DFT results

- La5In [Cmmm]: r2SCAN meta-GGA L* 88, CIELAB red-green coordinate a* -1, color parameter b* 3, C*ab 4